Calculated properties

r2SCAN, harmonic run on Ag2CaO4 (I41/a, #88) finished: r2SCAN rms vibrational amplitude of Ag per Cartesian direction at 298 K = 0.0675 angstrom
r2SCAN, harmonic run on AgLaOTe (P4/nmm, #129), element: Ag finished: r2SCAN rms vibrational amplitude of Ag per Cartesian direction at 298 K = 0.140 angstrom